Calculated properties

We ran HSE06+D3(BJ) on ordered Ta0.75Nb0.25Te2 [R-3m] and found that its formation energy from the elements is -0.4 eV atom⁻¹. When Co3Ga2Ge [Cmmm] is calculated with MACE-MPA-0 (machine-learned potential), the K0 is 181 GPa. We ran DFT (PBEsol) on HgZn5S6 [P3m1] and found that its C13 is 47.77 GPa, its C33 is 141.3 GPa, its C44 is 25.71 GPa, its VRH Poisson's ratio is 0.323, its polycrystalline longitudinal elastic wave velocity vl is 4.802 km s⁻¹ and its speed of sound (shear waves, polycrystal) is 2.454 km s⁻¹. We ran PET-OMat-S (machine-learned potential) on NbPt2Ag [P4/mmm] and found that its C11 is 209.0 GPa, its C12 is 218.5 GPa, its C13 is 128.9 GPa, its C33 is 267.4 GPa and its C44 is 58.09 GPa. When Rb5HBr3F [Cm] is calculated with DFT (PBEsol), the K0 is 13 GPa. We ran DFT (PBEsol) on CsRbK2Au2Sb2 [Pm] (-0.5% biaxial strain in the (001) plane) and found that its frequency of the lowest Γ-point optical mode (negative values denote imaginary frequencies) is 27.79 cm^-1. When Sc2PtPd [P4/mmm] is calculated with PET-OMat-S (machine-learned potential), the formation energy from the elements is -1.1 eV atom⁻¹. We ran DFT-LDA on AgHgPSe4 [Pc] (remark: doubtful: it includes the strain energy of another functional's geometry) and found that its formation energy from the elements is -0.1 eV atom⁻¹. When ordered Ba0.75Sr0.25 [Pmm2] is calculated with DFT (PBEsol) (remark: doubtful), the dimensionless electron–phonon coupling λel-ph is 0.341 and the conduction-electron mean free path at 300 K is 3.464 nm. We ran vdW-DF-C09 on Fe4Ir [I4/m] (+3% uniaxial strain along [110]) and found that its magnetization M is 2.2 μB/atom. When Mg2Sc6C [Fm-3m] is calculated with r2SCAN meta-GGA, the density of states within about 0.2 eV of the Fermi energy is 1.001 states/eV per atom. When ScPdCuGe2 [I-4m2] is calculated with DFT (PBEsol) (remark: without LO-TO splitting), the highest Γ-point phonon frequency is 307 cm^-1. We ran vdW-DF on Ni6Zn2N [P4/mmm] (remark: doubtful: it includes the strain energy of another functional's geometry) and found that its formation energy from the elements is -0.1 eV atom⁻¹. When Ta2PtAl3 [R-3m] (at the lattice parameters of Ta2CoAl3) is calculated with DFT (PBEsol), the c-axis resistivity–mean free path product is 13.07 10⁻¹⁶ Ω m². When Ta2Pt3 [I4/mmm] is calculated with r2SCAN meta-GGA, the frequency of the lowest Γ-point optical mode (negative values denote imaginary frequencies) is 63.17 cm^-1. We ran DFT-LDA on Ca2Au2PSb [P3m1] (at 4 GPa) and found that its density of states within about 0.2 eV of the Fermi energy is 0.065 states/eV per atom.